First-principles data

S-doped a-Ti0.50(Si,Ge)0.50/Si0.5Ge0.5 contact (sample 20, dopant on Ge site 3 in plane 1, next to 1 Ti, 2 Ge and 1 Si) by PET-MAD (a learned potential, unrelaxed) → segregation energy relative to the bulk -1.43 eV